Computed values

gaseous Ir(hfac)(chd) (chd: 1,3-cyclohexadiene, hfac: hexafluoroacetylacetonato) was studied in ωB97M-V//PBE0-D3(BJ), where its ground-state spin multiplicity (2S+1) equals 1.
Mo(CO)6 adsorbed on methylated a-SiO2 representing SiOCH, with surface densities of 2.8 nm⁻² for Si-CH3 and 1.4 nm⁻² for OH (in-plane cell area 1.45 nm²) was studied in HSE06-D3(BJ)//r²SCAN+rVV10 (remark: not checked against measurements; one patch of a glass that a learned potential made; the slab may have a lower form), where its E_ads of the molecule (negative = bound) equals -0.71 eV.
Within r²SCAN+rVV10, (cyclopentadienyl)indium adsorbed on bare TiN(100) (1.16 nm² cell) (remark: not checked against measurements; its electronic state is in doubt) is found to have an E_ads of the molecule (negative = bound) of -0.78 eV.
Within optB86b-vdW, an antiparallel bilayer of SnS2 on ZrS2 midway between AbC AcB and AbC BaC stacking (sites lettered from the bottom, anions in capitals, strained to a common lattice) (remark: not checked against measurements; sensitive to the choice of valence shells) is found to have an energy measured from that of the AbC AcB stacking sequence of 20.88 meV per unit cell and a vertical distance between the nearest atomic planes of adjacent layers of 3.078 Å.
The band of the free N-H stretch of hydrogen-bonded NH2 bonded to Hf and Si (one mode per cell) at the reacting site after the step N-H* + Hf(OMe)4 → N-Hf(OMe)3* + MeOH on β-Si3N4(0001) covered with NH2 (6.0 nm⁻²) and NH (6.0 nm⁻²) (1.5 nm² per periodic cell) was studied in r²SCAN+rVV10 (remark: the product may have lower forms), where its average bond length for the stretching mode equals 1.016 Å and its longitudinal Cartesian force constant between the bonded atoms equals 39.9 eV/Å².
Within CCSD(T)//ωB97X-D3(BJ), the reaction InH3(CO)(g) → InH3(g) + CO(g) (remark: not checked against measurements) is found to have a bond dissociation energy at 0 K of 0.23 eV.
An In atom (bonded to 5 O; 3.91 Å from the defect) at interstitial H (charge -1; as H on metal; nearest metals Zn at 1.6 Å, Zn at 1.7 Å, Ga at 3.7 Å, In at 3.8 Å and Zn at 3.9 Å) in amorphous InGaZnO4 of low density (4.75 g/cm³) was studied in DFT-r2SCAN (remark: not checked against measurements; a learned potential made the glass; usually not the lowest form at this charge; includes a lasting rearrangement of the glass; without the cell's charged background, about 0.2 eV higher per unit of positive charge; with the core hole its sign may differ), where its In 1s binding energy shift without final-state effects, relative to the In average in the defect-free film equals -0.30 eV and its initial-state ΔBE(In 1s) vs. the same atom without the defect equals -0.15 eV.
H_O in a-InGaO (In:Ga = 3:1) (charge: +1, H–In bonds: 1.94 Å and 2.21 Å, nearest O to H: 2.78 Å) was studied in DFT-r2SCAN (remark: a learned potential made the glass; this method's wavenumbers just missed their lab check), where its ω_max of H (harmonic) equals 1142 cm^-1 and its H Bader charge equals -0.50 e.
Within r²SCAN+rVV10, monoclinic P21/c Hf0.5Zr0.5O2 with 6.25% cation-site Lu doping and 1.56% of O sites vacant for charge compensation (zero stress, one Hf15Zr15Lu2O63 special quasirandom structure (SQS)) is found to have a mean static k value at fixed strain of 18.2, a lowest eigenvalue of the clamped static dielectric tensor of 15.2, an ε_2^S (static, ε_1^S ≤ ε_2^S ≤ ε_3^S, principal values) of 19.0 and a maximum principal value of the clamped static dielectric tensor (constant strain) of 20.3.
A substitutional niobium impurity at the silicon site (Nb_Si) in Si2ON2 (space group Cmc2_1, no. 36) was studied in G0W0 from r²SCAN + r²SCAN relaxation energies (remark: less sure for a partly filled d or f shell; a charge may not be stable; an unsure finite-size correction; the carriers may be the host's own; the host's gap may be too narrow; not converged with the cell's size; not checked against measurements), where its (−2/−3) triple acceptor level above the valence band equals 7.10 eV.
An In atom (neighbours O at 2.01, 2.10, 2.14, 2.21, 2.39 and 2.51 Å; nearest metal Ga at 2.96 Å; 2.54 Å from the defect) at interstitial H (charge +1; as a hydroxyl; nearest metals Zn at 2.3 Å, In at 2.5 Å, Zn at 2.6 Å, In at 2.6 Å and In at 2.8 Å) in amorphous In-Ga-Zn-O (In:Ga:Zn = 2:2:1) was studied in DFT-r2SCAN (remark: not checked against measurements; a learned potential made the glass; without the cell's charged background, about 0.2 eV higher per unit of positive charge; with the core hole its sign may differ), where its In 1s binding energy shift without final-state effects, relative to the In average in the defect-free film equals -0.23 eV and its initial-state ΔBE(In 1s) vs. the same atom without the defect equals 0.31 eV.
the gas-phase reaction Ta(NEt)(NEt2)3 → Ta(NEt)(NEt2)2 + NEt2 was studied in a collision-limit estimate on ωB97M(2)//PBE0-D3(BJ) (remark: not checked against measurements), where its upper limit of log10 k∞ (k∞ in s⁻¹) at 200 °C equals -22.0, its upper limit of log10 k∞ (k∞ in s⁻¹) at 300 °C equals -14.5 and its upper limit of log10 k∞ (k∞ in s⁻¹) at 400 °C equals -9.2.
Within harmonic transition-state theory on r²SCAN+rVV10//rev-vdW-DF2, the dissociation step *Ru(CO)4 → *Ru(CO)3 + *CO on H/Ru(0001) with 3.9 H atoms per nm² already on the surface (slab cell with a surface area of 1.02 nm²) (remark: the same calculation in rev-vdW-DF2 missed its lab check on clean surfaces' barriers; a ligand is bound by another atom than usual; an adsorbed state may be short-lived; the search may have missed a lower arrangement of the layer; an earlier saddle may be higher; may be too fast, as any rise to the separated fragments isn't counted) is found to have a decadic logarithm of the forward rate coefficient in s⁻¹ at 200 °C of 9.3, a decadic logarithm of the forward rate coefficient in s⁻¹ at 300 °C of 10.1 and a decadic logarithm of the forward rate coefficient in s⁻¹ at 400 °C of 10.6.
the 180° domain wall on (010) in polar orthorhombic (Pca21) ZrO2 (with the tetragonal pattern kept and the polar layers shifted by half a cell) was studied in LDA on r²SCAN+rVV10 geometries (remark: not checked against measurements), where its domain wall formation energy per unit area equals 285.3 mJ/m² and its E_b for whole-wall migration by one step, oxygen staying within its cation tetrahedron equals 43.3 mJ/m².
Within r²SCAN+rVV10, a lone cobalt (Co) atom on free-standing pristine monolayer h-BN, lattice stretched 2% in both in-plane directions (at its adsorption site) (remark: this method missed its lab check) is found to have a vertical distance from the sheet midplane of 1.80 Å.
An In atom (neighbours O at 2.11, 2.12, 2.13, 2.16 and 2.21 Å; nearest metal Zn at 3.06 Å; 3.95 Å from the defect) at an O vacancy (charge +1; the missing O was bonded to 1 In and 2 Zn; nearest metals Zn at 1.7 Å, Zn at 2.2 Å, In at 2.2 Å, Zn at 2.8 Å and In at 3.2 Å) in amorphous In-Ga-Zn oxide (In:Ga:Zn = 1:1:2) was studied in DFT-r2SCAN (remark: not checked against measurements; a learned potential made the glass; it may ionize in a larger cell; this method's Ga and In couplings were 30 to 70% too small in two measured radicals; the isotropic part lacks core polarization; this form is never the stable one in HSE06), where its a_iso(¹¹⁵In) equals 118 MHz, its ¹¹⁵In HFCC (smallest-magnitude principal component) equals 117 MHz, its ¹¹⁵In hyperfine coupling tensor principal component (intermediate in magnitude) equals 118 MHz and its A_max(¹¹⁵In) (hyperfine principal value of largest magnitude) equals 119 MHz.